Calculated properties

Within r2SCAN, interstitial H near the interface of SiO2 on Si0.75Ge0.25(110) strained to Si (2.2 Å into the Si0.75Ge0.25 from interface 1, bonded to 2 Si at charge +1, bonded to 1 Si at charge -1) (remark: one site in one model; shallow levels aren't counted) is found to have a lowest-energy charge state with the Fermi level at the Si0.75Ge0.25 valence band edge of 1 e and a most stable defect charge when the Fermi energy is at the bottom of the Si0.75Ge0.25 conduction band of -1 e.